Computed values

Task: estimate the r2SCAN+rVV10 result for the reaction N-AlMeCl* + NH2 → N-AlMe(NH2)* + Cl (ligand's substitution by a radical; following N-H* + AlMe2Cl → N-AlMeCl* + CH4; the grafted Al is bonded to one N and one NH2 of the surface) on AlN(10-10) passivated with one NH2 group per top-layer Al and one H atom per top-layer N (cell area 0.93 nm²).
Answer: TS bond length of the new Al-N bond 1.96 Å and TS bond length of the scissile Al-Cl bond 2.94 Å